Calculations on substitutional Sn on the Si site near the Si(001) surface covered with Si4O5N2 (layer: amorphous Si4O5N2, distance from interface 2: 1.2 Å, bonded atoms: 1 N + 3 O) with TASK (remark: one site in one model; a metastable level in HSE06; includes a wider rearrangement of the stack; the same calculation in HSE06 missed its lab check) yield a defect level (-1/-2) above EV of silicon of 0.64 eV.
Calculations on a substitutional Sb at the Si dangling-bond position (2 Si + 1 O back bonds) near HfO2/Si(001) (in the silicon layer, 0.6 Å away from interface 2 with HfO2, bottom (001) face) with HSE06 hybrid DFT (remark: one site in one model; one charge is only metastable; this method missed its lab check) yield a defect level (0/-1) above EV of silicon of 1.26 eV and a defect level (0/-2) above EV of silicon of 1.18 eV.
With HSE06 hybrid DFT, we obtain for a Si vacancy near the Si3N4/Si(111) interface (3.7 Å into Si from interface 1, 4-fold Si-coordinated site) (remark: one site in one model; one charge is only metastable; the defect moves or rebonds away from this site; this method missed its lab check) a defect level (+2/0) above EV of silicon of -0.29 eV, an E_CBM(Si) − ε(+2/0) of 1.41 eV, a (+2/0) charge transition level above the VBM of amorphous Si3N4 of 1.18 eV, a (+2/0) charge transition level below the CBM of amorphous Si3N4 of 3.26 eV, a defect level (+1/0) above EV of silicon of -0.74 eV and an E_CBM(Si) − ε(+1/0) of 1.87 eV.
With r2SCAN meta-GGA, we obtain for interstitial H near the interface of SiO2 on Si(001) (model 2) (1.2 Å into the Si from interface 1, bonded to 2 Si at charge +1, bonded to 1 O at charge -1) (remark: one site in one model; the same calculation in HSE06 missed its lab check) a defect level (+1/0) above EV of silicon of 0.29 eV.
With HSE06 hybrid DFT, we obtain for the H interstitial near the interfaces of a HfO2/SiO2/Si(110) gate stack (1.8 Å into the amorphous SiO2 from interface 1, the upper (110) face of Si against SiO2, bonded to 1 O at charge +1, bonded to 1 Hf + 1 Si at charge -1) (remark: one site in one model; its depth differs with its charge; this method missed its lab check) a defect level (+1/-1) above EV of silicon of 0.71 eV, an E_CBM(Si) − ε(+1/-1) of 0.42 eV, a (+1/-1) charge transition level above the VBM of amorphous SiO2 of 4.31 eV, a (+1/-1) charge transition level below the CBM of amorphous SiO2 of 3.17 eV, a (+1/-1) charge transition level above the VBM of amorphous HfO2 of 3.56 eV and a (+1/-1) charge transition level below the CBM of amorphous HfO2 of 2.00 eV.
With HISS, we obtain for Si-site P complexed with H in the vicinity of the Si(001)–Si2N2O interface (distance from interface 1 into the Si: 3.5 Å) (remark: one site in one model; one charge is only metastable; includes a wider rearrangement of the stack; an unsure charge correction; the same calculation in HSE06 missed its lab check) a defect level (+1/0) above EV of silicon of 1.64 eV.
With r2SCAN meta-GGA, we obtain for interstitial H near the interface of ZrO2/SiO2 on Si(001) (0.7 Å into the amorphous SiO2 from interface 1, the upper (001) face of Si against SiO2, bonded to 2 Si at charge +1, bonded to 1 Zr at charge -1) (remark: one site in one model; one charge is only metastable; its depth differs with its charge; the same calculation in HSE06 missed its lab check) a defect level (+1/-1) above EV of silicon of -0.12 eV.